With r2SCAN, we obtain for the (331) surface of PmAg4Cd (F-43m) a surface energy γ of 1.10 J/m².
Calculations on the (110) surface plane of Ta3Al (#63) with r2SCAN+rVV10 yield a surface energy γ of 2.65 J/m².
With r2SCAN, we obtain for the (211) surface plane of chalcopyrite zinc germanium arsenide (#122) a surface energy γ of 0.77 J/m².
With r2SCAN, we obtain for the (100) surface plane of ScMg2Ag (#216) a surface energy γ of 1.09 J/m².
With r2SCAN, we obtain for the (310) surface plane of SrAg8Al4 (#139) a surface energy γ of 1.06 J/m².
With r2SCAN+rVV10, we obtain for the (112) surface plane of La2HgSb4 (#115) a surface energy γ of 0.75 J/m².
With r2SCAN+rVV10, we obtain for the (11-22) surface plane of Zr3Ta2Ga3 (#193) a surface energy γ of 2.44 J/m².
Calculations on the (11-20) surface plane of In4SnSe8 (#160) with r2SCAN+rVV10 yield a surface energy γ of 0.44 J/m².
Calculations on the (107) surface plane of Ba3Sr4O7 (#71) with r2SCAN+rVV10 yield a surface energy γ of 0.60 J/m².
With LDA, we obtain for the (21-30) surface plane of Y3GeN2 (#194) a surface energy γ of 1.52 J/m².
Calculations on the (210) surface plane of tetragonal spinel lithium zinc niobate with r2SCAN yield a surface energy γ of 0.99 J/m².
With r2SCAN, we obtain for the (100) surface plane of Co3InN (#221) a surface energy γ of 1.35 J/m².
Calculations on the (310) surface plane of Pd3S4 (#227) with r2SCAN yield a surface energy γ of 0.77 J/m².
With r2SCAN, we obtain for the (110) surface of Sr2HfO4 (P42/ncm) a surface energy γ of 1.13 J/m².
With r2SCAN, we obtain for the (21-30) surface plane of bromellite (beryllia) a surface energy γ of 1.63 J/m².
With r2SCAN, we obtain for the (102) surface plane of IrIn6 (#123) a surface energy γ of 0.50 J/m².
Calculations on the (100) surface plane of MoGe2 (molybdenum digermanide) (#62) with RPBE yield a surface energy γ of 1.57 J/m².
With r2SCAN, we obtain for the (20-1) surface plane of ZnInGeAs3 (#8) a surface energy γ of 0.67 J/m².
Calculations on the (0001) surface plane of SrMg2Cu9 (#194) with r2SCAN yield a surface energy γ of 1.27 J/m².
With r2SCAN, we obtain for the (10-1) surface of ZrGe7Si16S48 (C2) a surface energy γ of 0.77 J/m².
With r2SCAN, we obtain for the (041) surface plane of Pd5Zn2As (#55) a surface energy γ of 1.23 J/m².
With r2SCAN, we obtain for the (001) surface plane of BiInTa2O8 (#2) a surface energy γ of 0.77 J/m².
With r2SCAN, we obtain for the (131) surface plane of Tb2Zn2Ga3 (#63) a surface energy γ of 1.25 J/m².
With r2SCAN, we obtain for the (10-10) surface plane of NiAuBi2 (#164) (without spin polarization) a surface energy γ of 0.57 J/m².